Calculated properties

PBEsol+DMFT gives PtRh$_{2}$ [P$\bar{3}$m1] (cell parameters taken from PtPd$_{2}$) a largest lasting moment of a d shell in the paramagnet of 0.202 μB, a largest instantaneous moment of a d shell of 1.329 μB and a mass enhancement of the quasiparticles of 1.213.
PBE0 gives AuCuHgSnS$_{4}$ [I$\bar{4}$] a calculated band gap of 1.07 eV.